First-principles data

When a 4-atom Pd cluster on the bare RuAl(110) surface (unreacted with the surface) is calculated with RPBE (remark: the same calculation in r2SCAN+rVV10 missed its lab check), the energy of the heaped or upright form less the flat-lying form is 1.39 eV.